{"compound": "trigonal GeSi4C", "space_group": "P3m1", "system": "(0001) biaxial strain, ε = -2%", "method": "GGA-PBEsol", "remark": "doubtful", "elastic strain energy [meV atom⁻¹]": 8.097}